Computed values

## mono-H-terminated Si(111), one H per top-layer Si, etch step (*Si)3SiH + Cl2(g) → (*Si)3SiCl + HCl(g) (Cl2 replacing H), 1.15 nm² supercell
HSE06-D3(BJ)//r2SCAN+rVV10 with a CCSD(T) cluster correction results
remark: not checked against measurements
reactant adsorption energy before reaction (negative means binding): -0.16 eV
ΔE_rxn (separated reactants → separated products): -2.82 eV
reaction energy with products still adsorbed, relative to the separated reactants: -2.94 eV
product desorption energy: 0.12 eV

## amorphous SiO2 with 4.1 OH per nm², etch step (*O)3Si(OH) + H3PO4(g) → (*O)2Si(OH)(OPO(OH)2) + *OH (H3PO4 breaking the Si-O back bond), at the Si that starts bonded to O at 1.59, O at 1.62, O at 1.64 and O at 1.65 Å, whose 1.65 Å bond breaks, 1.45 nm² cell
HSE06-D3(BJ)//r2SCAN+rVV10 results
remark: not checked against measurements; one patch of a glass that a learned potential made; one site of one small amorphous model; the surface is metastable, as it has a lower form
E_ads of the reactant (negative if bound): -1.50 eV
product energy relative to the separated reactants: -1.36 eV
energy change on forming the product from the separated reactants at the most favourable site identified: -1.68 eV